Simulation summary

Formula, System, Functional, Remark, Total spin magnetisation in charge state 0 [μB], "Minimum bond length at the H atom (H–Si bond), charge state 0 [Å]", "q_IAO(H), charge state 0 [e]", "Maximum Hirshfeld spin moment on a single atom (Si), charge state 0 [μB]"
interstitial H near the HfSiO4/Si(001) interface, "0.1 Å into the Si from interface 1, the upper (001) face of Si against HfSiO4, bonded to 1 O at charge +1, bonded to 1 Si at charge -1", HSE, one site in one model; its rebonding leaves an atom further out short of a bond, 1, 1.509, -0.07, 0.41